Computed values

[HSE06 ΔSCF on r2SCAN geometries] monoclinic gallium oxide, Cl_O–Be_Ga complex, charge 0, on the Ga site with 4 O at 1.84 to 1.87 Å and the O site with 3 Ga at 1.84 to 1.94 Å, atom: Cl with 1 Be at 2.21 Å, 2 Ga at 2.35 Å and 2 O at 2.86 to 2.87 Å, part of the defect (remark: such values missed their lab check, which had only other elements): Cl 2p XPS chemical shift vs. Cl on the O site (q = +1) = -0.88 eV
[HSE06 ΔSCF on r2SCAN geometries] zinc-blende ZnSe (space group F-43m), N_Se–Cl_Se complex, charge 0, atom: Cl with 4 Zn at 2.52 to 3.16 Å, part of the defect (remark: such values missed their lab check, which had only other elements): Cl 2p XPS chemical shift vs. Cl on the Se site (q = +1) = -0.43 eV
[r2SCAN ΔSCF] baddeleyite (zirconia), Ga_Zr–Cl_O complex, charge -2, on the O site with 3 Zr at 2.05 to 2.16 Å, atom: Cl with 1 Ga at 2.54 Å, 4 Zr at 2.56 to 3.11 Å and 9 O at 2.75 to 3.10 Å, part of the defect (remark: such values missed their lab check, which had only other elements): Cl 2p XPS chemical shift vs. Cl on the O site (q = +1) = -1.27 eV, Cl 2p initial-state CLS vs. Cl_O (q = +1) = -0.99 eV, final-state relaxation contribution to the Cl 2p BE shift (reference: Cl on the O sublattice at charge +1) = -0.28 eV